We ran DFT (PBEsol) on K₄PdP₂S₈ in P1̄ (remark: without LO-TO splitting) and found that its ω_max(Γ) is 588 cm-1.
When TiRhAl₂ intermetallic in P4/mmm is calculated with r2SCAN meta-GGA (remark: without LO-TO splitting), the ω_max(Γ) is 360 cm-1.
When K₅H₄F in R3̄m (+2.4% shear strain between [0001] and [11-20]) is calculated with r2SCAN meta-GGA (remark: without LO-TO splitting), the ω_max(Γ) is 813 cm-1.
When ordered Ga₀.₄Al₀.₆P in R3m (at 1 GPa) is calculated with DFT (PBEsol) (remark: without LO-TO splitting), the ω_max(Γ) is 467 cm-1.